Calculated properties

Compound & Space group & Case & Functional & Remark & E_form (EF at midgap) [eV] \\
\hline
LiH & Fm-3m & Mg on Li's site, in the growth that favours it most & r2SCAN with HSE06 band edges & further charges may be stable & -0.26 \\
RbZn₂(HPO₄)(PO₄) & No. 2 & Li_Zn, 2i, frac. coords. 0.31 0.39 0.89, growth conditions minimizing the defect's E_form & r2SCAN with HSE06 band edges & further charges may be stable & 0.28 \\
w-BN & P63mc & N on B's site, in the growth that favours it most & r2SCAN with HSE06 band edges & - & 9.08 \\
MgB₂C₂ & No. 64 & Be_B, 8f position, fractional coordinates 0, 0.09, 0.22, synthesis conditions most favouring the defect & r2SCAN with HSE06 band edges & further charges may be stable & 2.26 \\